crystal	system	theory	remark	result
an isolated pair of neutral Na and Ga atoms	lowest electronic state found, relative to the separate atoms	scalar-relativistic CCSD(T)	not checked against measurements	interatomic potential energy U(r) at r = 1.6 Å 5.769 eV; interatomic potential energy U(r) at r = 1.8 Å 3.050 eV; interatomic potential energy U(r) at r = 2 Å 1.494 eV; interatomic potential energy U(r) at r = 2.2 Å 0.492 eV; interatomic potential energy U(r) at r = 2.4 Å -0.056 eV; interatomic potential energy U(r) at r = 2.6 Å -0.471 eV
an isolated pair of neutral Ru and Ag atoms	lowest electronic state found, relative to the separate atoms	scalar-relativistic LDA	not checked against measurements	interatomic potential energy U(r) at r = 0.8 Å 560.8 eV; interatomic potential energy U(r) at r = 0.9 Å 333.1 eV; interatomic potential energy U(r) at r = 1 Å 204.6 eV; interatomic potential energy U(r) at r = 1.1 Å 128.9 eV; interatomic potential energy U(r) at r = 1.2 Å 82.16 eV; interatomic potential energy U(r) at r = 1.3 Å 52.19 eV